| compound | method | remark | rate per path of hopping in the second easiest direction (25 °C) [s⁻¹] | rate per path of hopping in the second easiest direction (100 °C) [s⁻¹] | rate per path of hopping in the second easiest direction (250 °C) [s⁻¹] | rate per path of hopping in the second easiest direction (400 °C) [s⁻¹] |
|---|---|---|---|---|---|---|
| single Hf adatom on the Mo(211) surface | transition-state theory on PBEsol with r2SCAN+rVV10's prefactor | the same calculation in r2SCAN+rVV10 missed its lab check on barriers | 8.7e-32 | 4.9e-23 | 4.7e-13 | 1.6e-07 |
| single Mn adatom on the Ir(110) surface | transition-state theory on r2SCAN+rVV10 with PBEsol's prefactor | this method missed its lab check on barriers; the slab's magnetism may be an artefact | 2.9e-09 | 4.9e-05 | 3.3 | 1600 |